Simulation summary

* Sr8Ni4O15 in P-4m2: r²SCAN occupied O p-band center -2.23 eV